Task: estimate the HSE06 result for Ca at the Rb position in Rb₂KCoH₆ in Fm3̄m (1 out of 8).
Answer: calculated maximum bandgap in the neighbourhood of the Fermi energy 4.160 eV and calculated highest occupied to lowest unoccupied eigenvalue gap 0.000 eV